Computed values

Within r2SCAN meta-GGA, tetragonal Sr2Pd4BiSb3 (P-4m2) is found to have an optical reflectivity R at 450 nm of 23 %, an optical reflectivity R at 550 nm of 50 %, an optical reflectivity R at 633 nm of 64 % and an optical reflectivity R at 650 nm of 66 %.
monoclinic Au2ZnIn (P2_1/m) was studied in r2SCAN meta-GGA, where its 11 component of the elastic stiffness tensor in Voigt notation equals 144 GPa, its 12 component of the elastic stiffness tensor in Voigt notation equals 86.3 GPa, its 13 component of the elastic stiffness tensor in Voigt notation equals 76.1 GPa, its 22 component of the elastic stiffness tensor in Voigt notation equals 101 GPa, its 23 component of the elastic stiffness tensor in Voigt notation equals 82.6 GPa and its 33 component of the elastic stiffness tensor in Voigt notation equals 96.1 GPa.